| crystal | space group | case | method | calculated band gap [eV] |
|---|---|---|---|---|
| YZn2Ga2 | I4/mmm | (100) surface, 12.1 Å film | DFT-HSE06 | 0.00 |